First-principles data

Q: What does HSE06 give for rhombohedral Li$_{2}$CaMg$_{2}$ON$_{2}$ (space group R$\bar{3}$m, no. 166)?
A: The calculated least direct gap is 3.33 eV.

Task: estimate the HSE06 result for triclinic Al$_{17}$O$_{21}$N$_{3}$ (space group P1, no. 1).
Answer: calculated least direct gap 5.89 eV